* rhombohedral LaAlO3 (#167), W in an interstitial position, growth conditions chosen to minimise the dopant's formation energy, W chemical potential 0 eV referenced to the element: r2SCAN with HSE06 band edges (remark: a lower state may be missing; not checked against measurements) formation energy in the +3 charge state with the Fermi level at the valence band maximum 1.16 eV, formation energy in the +2 charge state with the Fermi level at the valence band maximum 3.78 eV, formation energy in the +1 charge state with the Fermi level at the valence band maximum 7.36 eV, formation energy in the 0 charge state with the Fermi level at the valence band maximum 11.41 eV, formation energy in the -1 charge state with the Fermi level at the valence band maximum 15.98 eV, formation energy in the -2 charge state with the Fermi level at the valence band maximum 21.44 eV
* paratellurite (TeO2), Rh dopant on a Te site, at the chemical-potential limit giving the lowest formation energy, Δμ(Rh) = -0.32 eV, Δμ(Te) = -0.61 eV (elemental references): r2SCAN with HSE06 band edges (remark: not checked against measurements) formation energy in the +4 charge state with the Fermi level at the valence band maximum -0.33 eV, formation energy in the +3 charge state with the Fermi level at the valence band maximum 0.12 eV, formation energy in the +2 charge state with the Fermi level at the valence band maximum 0.93 eV, formation energy in the +1 charge state with the Fermi level at the valence band maximum 1.58 eV, formation energy in the 0 charge state with the Fermi level at the valence band maximum 2.59 eV, formation energy in the -1 charge state with the Fermi level at the valence band maximum 4.01 eV
* Ga3AlP4 (#215), Si in an interstitial position, atomically ordered alloy, growth limit most favourable to defect formation, silicon chemical potential of 0 eV measured from the element: r2SCAN with HSE06 band edges (remark: a lower state may be missing; the guest may have taken a host atom's site; an unsure finite-size correction; not checked against measurements) formation energy in the +4 charge state with the Fermi level at the valence band maximum 1.37 eV
* InAlP2 (#115), Cr in an interstitial position, growth conditions chosen to minimise the dopant's formation energy, Cr chemical potential -0.4 eV referenced to the element: r2SCAN with HSE06 band edges (remark: a lower state may be missing; not checked against measurements) formation energy in the +2 charge state with the Fermi level at the valence band maximum 0.44 eV, formation energy in the +1 charge state with the Fermi level at the valence band maximum 0.72 eV, ΔH_f (E_F = E_VBM + E_g/2) 1.85 eV
* Al7BN8 (#8), Er dopant on a B site, ordered alloy, μ(Er) = 0 eV, μ(B) = 0 eV, with μ = 0 for each pure element: r2SCAN with HSE06 band edges + a polaron self-interaction correction (remark: not converged with the cell's size; the guest's 4f shell is frozen; not checked against measurements) formation energy in the +1 charge state with the Fermi level at the valence band maximum -2.38 eV
* Ge4Se3S (P-1), I on Se's site, an ordered alloy, on the 2i site with 3 Ge neighbours at a mean 2.57 Å, in the growth that favours it most, with chemical potentials relative to the elements of -1.06 eV for I and -0.48 eV for Se: r2SCAN+rVV10 with HSE06 band edges (remark: not checked against measurements) formation energy in the +1 charge state with the Fermi level at the valence band maximum 0.83 eV, formation energy in the -1 charge state with the Fermi level at the valence band maximum 3.39 eV, ΔH_f (E_F = E_VBM + E_g/2) 1.56 eV
* rhombohedral BaTiO3 (#160), Au dopant on a Ba site, at the chemical-potential limit giving the lowest formation energy, Δμ(Au) = 0 eV, Δμ(Ba) = -5.79 eV (elemental references): r2SCAN with HSE06 band edges (remark: not checked against measurements) formation energy in the +3 charge state with the Fermi level at the valence band maximum 0.38 eV, formation energy in the +2 charge state with the Fermi level at the valence band maximum 0.73 eV, formation energy in the +1 charge state with the Fermi level at the valence band maximum 1.10 eV, formation energy in the 0 charge state with the Fermi level at the valence band maximum 3.47 eV, formation energy in the -1 charge state with the Fermi level at the valence band maximum 4.92 eV, ΔH_f (E_F = E_VBM + E_g/2) 2.94 eV
* Si2ON2 (Cmc21), interstitial As, with the pure elements as reservoirs: HSE (remark: a lower state may be missing; not checked against measurements) formation energy in the +3 charge state with the Fermi level at the valence band maximum 0.20 eV
* rutile MgF2 (#136), Be dopant on a Mg site, at the chemical-potential limit giving the lowest formation energy, Δμ(Be) = -8.34 eV, Δμ(Mg) = -9.34 eV (elemental references): r2SCAN with HSE06 band edges (remark: not checked against measurements) formation energy in the 0 charge state with the Fermi level at the valence band maximum 1.29 eV, ΔH_f (E_F = E_VBM + E_g/2) 1.29 eV
* HfZrO4 (#2), Pd dopant on a Zr site, ordered compound, μ_i set to the pure elements: HSE (remark: a hybrid suits this metal reservoir poorly; not checked against measurements) formation energy in the -4 charge state with the Fermi level at the valence band maximum 25.20 eV
* MgZnO2 (#26), C in an interstitial position, atomically ordered alloy, growth limit most favourable to defect formation, carbon chemical potential of 0 eV measured from the element: r2SCAN with HSE06 band edges (remark: a lower state may be missing; an unsure finite-size correction; not checked against measurements) formation energy in the +4 charge state with the Fermi level at the valence band maximum -2.77 eV
* In4AsP3 (#215), Au in an interstitial position, atomically ordered alloy, growth limit most favourable to defect formation, gold chemical potential of -0.04 eV measured from the element: r2SCAN+rVV10 with HSE06 band edges (remark: a lower state may be missing; not checked against measurements) formation energy in the +2 charge state with the Fermi level at the valence band maximum 1.55 eV, formation energy in the +1 charge state with the Fermi level at the valence band maximum 1.09 eV, formation energy in the -1 charge state with the Fermi level at the valence band maximum 3.94 eV, ΔH_f (E_F = E_VBM + E_g/2) 1.66 eV
* rutile (TiO2), P dopant on an O site, at the chemical-potential limit giving the lowest formation energy, Δμ(P) = -0.02 eV, Δμ(O) = -3.67 eV (elemental references): r2SCAN with HSE06 band edges (remark: not checked against measurements) formation energy in the +1 charge state with the Fermi level at the valence band maximum 0.27 eV
* GaAl7N8 (#8), Br dopant on a N site, ordered alloy, site 4b, coordination 3 Al + 1 Ga, mean host bond length 1.90 Å, optimal growth conditions for incorporation on this site, μ(Br) = -1.31 eV and μ(N) = -1.3 eV with respect to the elements: r2SCAN with HSE06 band edges (remark: not converged with the cell's size; not checked against measurements) formation energy in the +1 charge state with the Fermi level at the valence band maximum 3.98 eV, formation energy in the -1 charge state with the Fermi level at the valence band maximum 13.98 eV, formation energy in the -2 charge state with the Fermi level at the valence band maximum 19.53 eV
* Al4Sb3As (P-43m), interstitial Pd, an ordered alloy, in the growth that favours it most, with chemical potentials relative to the elements of -1.36 eV for Pd: r2SCAN+rVV10 with HSE06 band edges (remark: a lower state may be missing; the defect may not keep this charge in a larger cell; not checked against measurements) formation energy in the -1 charge state with the Fermi level at the valence band maximum 3.58 eV
* cubic La2O3, P in an interstitial position, growth conditions chosen to minimise the dopant's formation energy, P chemical potential -0.62 eV referenced to the element: r2SCAN with HSE06 band edges (remark: a lower state may be missing; not checked against measurements) formation energy in the +3 charge state with the Fermi level at the valence band maximum -6.34 eV, formation energy in the +2 charge state with the Fermi level at the valence band maximum -2.63 eV, formation energy in the +1 charge state with the Fermi level at the valence band maximum -0.12 eV, formation energy in the 0 charge state with the Fermi level at the valence band maximum 3.48 eV, formation energy in the -1 charge state with the Fermi level at the valence band maximum 6.35 eV, formation energy in the -2 charge state with the Fermi level at the valence band maximum 10.24 eV
* monoclinic HfO2 (#14), Ba dopant on a Hf site, at the chemical-potential limit giving the lowest formation energy, Δμ(Ba) = -5.74 eV, Δμ(Hf) = -9.21 eV (elemental references): r2SCAN with HSE06 band edges (remark: not converged with the cell's size; not checked against measurements) formation energy in the +2 charge state with the Fermi level at the valence band maximum 4.56 eV
* orthorhombic SrBi2Ta2O9 (#36), C dopant on a Ta site, at the chemical-potential limit giving the lowest formation energy, Δμ(C) = -2.8 eV, Δμ(Ta) = -8.53 eV (elemental references): r2SCAN with HSE06 band edges (remark: not checked against measurements) formation energy in the +3 charge state with the Fermi level at the valence band maximum -0.07 eV, formation energy in the +2 charge state with the Fermi level at the valence band maximum 1.22 eV, formation energy in the +1 charge state with the Fermi level at the valence band maximum 2.61 eV, formation energy in the -1 charge state with the Fermi level at the valence band maximum 4.47 eV, ΔH_f (E_F = E_VBM + E_g/2) 2.59 eV
* alpha-Ga2O3 (#167), Ir dopant on a Ga site, at the chemical-potential limit giving the lowest formation energy, Δμ(Ir) = 0 eV, Δμ(Ga) = -3.04 eV (elemental references): r2SCAN with HSE06 band edges (remark: not converged with the cell's size; an unsure finite-size correction; not checked against measurements) formation energy in the +4 charge state with the Fermi level at the valence band maximum -4.08 eV
* MgAl2O4 spinel (Fd-3m), Sb on Al's site, in the growth that favours it most, with chemical potentials relative to the elements of -0.42 eV for Sb and -5.13 eV for Al: r2SCAN with HSE06 band edges (remark: not checked against measurements) formation energy in the +1 charge state with the Fermi level at the valence band maximum -0.56 eV, formation energy in the 0 charge state with the Fermi level at the valence band maximum 3.40 eV, formation energy in the -1 charge state with the Fermi level at the valence band maximum 9.76 eV, formation energy in the -2 charge state with the Fermi level at the valence band maximum 15.86 eV
* GaAl3P4 (#215), Sb dopant on an Al site, atomically ordered alloy, growth limit most favourable to defect formation, antimony and aluminum chemical potentials of 0 and -1.49 eV, respectively, measured from the elements: r2SCAN with HSE06 band edges (remark: not checked against measurements) formation energy in the +2 charge state with the Fermi level at the valence band maximum -0.71 eV, formation energy in the +1 charge state with the Fermi level at the valence band maximum 0.48 eV, formation energy in the 0 charge state with the Fermi level at the valence band maximum 2.17 eV, formation energy in the -1 charge state with the Fermi level at the valence band maximum 4.60 eV, formation energy in the -2 charge state with the Fermi level at the valence band maximum 7.21 eV, ΔH_f (E_F = E_VBM + E_g/2) 1.59 eV
* YAG (Y3Al5O12) (Ia-3d), Ir on Y's site, with the pure elements as reservoirs: HSE (remark: a hybrid suits this metal reservoir poorly; not checked against measurements) formation energy in the -1 charge state with the Fermi level at the valence band maximum 14.45 eV, formation energy in the -2 charge state with the Fermi level at the valence band maximum 18.56 eV
* alpha-GeSe (Pnma), interstitial Pd, in the growth that favours it most, with chemical potentials relative to the elements of -0.91 eV for Pd: r2SCAN+rVV10 with HSE06 band edges (remark: a lower state may be missing; not converged with the cell's size; not checked against measurements) formation energy in the -1 charge state with the Fermi level at the valence band maximum 2.75 eV
* rhombohedral YOF (#166), Si dopant on an O site, at the chemical-potential limit giving the lowest formation energy, Δμ(Si) = -0.2 eV, Δμ(O) = -5.53 eV (elemental references): r2SCAN with HSE06 band edges (remark: not checked against measurements) formation energy in the +2 charge state with the Fermi level at the valence band maximum -2.21 eV
* diamond cubic Si (Fd-3m), Li on Si's site, in the growth that favours it most, with chemical potentials relative to the elements of -0.42 eV for Li and 0 eV for Si: r2SCAN with HSE06 band edges (remark: not checked against measurements) formation energy in the +2 charge state with the Fermi level at the valence band maximum 3.28 eV
* α-AlF3 (#167), Bi dopant on an Al site, at the chemical-potential limit giving the lowest formation energy, Δμ(Bi) = 0 eV, Δμ(Al) = -5.04 eV (elemental references): r2SCAN with HSE06 band edges (remark: an unsure finite-size correction; not checked against measurements) formation energy in the +2 charge state with the Fermi level at the valence band maximum -1.73 eV, formation energy in the -2 charge state with the Fermi level at the valence band maximum 20.84 eV, formation energy in the -3 charge state with the Fermi level at the valence band maximum 31.89 eV, formation energy in the -4 charge state with the Fermi level at the valence band maximum 42.69 eV
* clausthalite (PbSe), Au dopant on a Pb site, at the chemical-potential limit giving the lowest formation energy, Δμ(Au) = 0 eV, Δμ(Pb) = -1.16 eV (elemental references): r2SCAN+rVV10 with HSE06 band edges (remark: not checked against measurements) formation energy in the +1 charge state with the Fermi level at the valence band maximum 1.45 eV, formation energy in the -1 charge state with the Fermi level at the valence band maximum 1.00 eV, ΔH_f (E_F = E_VBM + E_g/2) 0.64 eV
* cubic Sc2O3, W dopant on a Sc site, at the 8a Wyckoff position, CN = 6 (O), d_avg = 2.12 Å, growth conditions most favourable for incorporation, Δμ(W) = 0 eV, Δμ(Sc) = -4.76 eV, zero = pure element: r2SCAN with HSE06 band edges (remark: not checked against measurements) formation energy in the -2 charge state with the Fermi level at the valence band maximum 12.49 eV
* Al8SbAs7 (#216), Pd in an interstitial position, atomically ordered alloy, growth limit most favourable to defect formation, palladium chemical potential of -1.31 eV measured from the element: r2SCAN with HSE06 band edges (remark: a lower state may be missing; not checked against measurements) formation energy in the +1 charge state with the Fermi level at the valence band maximum 1.80 eV, formation energy in the 0 charge state with the Fermi level at the valence band maximum 2.10 eV, ΔH_f (E_F = E_VBM + E_g/2) 2.10 eV
* Zn4SeS3 (#215), Bi dopant on a Zn site, atomically ordered alloy, growth limit most favourable to defect formation, bismuth and zinc chemical potentials of 0 and -0.99 eV, respectively, measured from the elements: r2SCAN with HSE06 band edges (remark: not converged with the cell's size; not checked against measurements) formation energy in the +2 charge state with the Fermi level at the valence band maximum 0.16 eV, formation energy in the +1 charge state with the Fermi level at the valence band maximum 0.14 eV, formation energy in the -1 charge state with the Fermi level at the valence band maximum 5.19 eV, formation energy in the -2 charge state with the Fermi level at the valence band maximum 8.57 eV, formation energy in the -3 charge state with the Fermi level at the valence band maximum 11.87 eV, ΔH_f (E_F = E_VBM + E_g/2) 1.66 eV
* 2H-WSe2 (#194), Mo in an interstitial position, chemical potentials referenced to the elemental phases: HSE (remark: a lower state may be missing; a hybrid suits this metal reservoir poorly; not checked against measurements) formation energy in the -1 charge state with the Fermi level at the valence band maximum 6.64 eV
* orthorhombic Sb2Se3 (#62), Ag dopant on a Sb site, at the 4c position, 6 × Se at ⟨d⟩ = 2.95 Å, under the growth limit most favourable to the dopant (Δμ_Ag = -0.16 eV, Δμ_Sb = -0.65 eV, zero = pure element): r2SCAN+rVV10 with HSE06 band edges (remark: not checked against measurements) formation energy in the +2 charge state with the Fermi level at the valence band maximum 0.80 eV, formation energy in the +1 charge state with the Fermi level at the valence band maximum 0.75 eV